Computed values

Within r²SCAN+rVV10 on rescaled PBEsol geometries, cleavage fracture on a (0001) plane decorated with Sn_Co substitutional defects in hexagonal Co [P6₃/mmc] (Sn areal density 4.78 nm⁻², i.e. 1 per 4 in-plane primitive cells, uncharged cell, interlayer spacing 1.98 Å at the cut) (remark: the same calculation in PBEsol missed its lab check) is found to have a change in relaxed ideal work of fracture per Sn atom (energy at the new surface minus that in the bulk, negative if embrittling) of -2.37 eV and a relative shift of the relaxed separation work from the pure-crystal value of -35.4 %.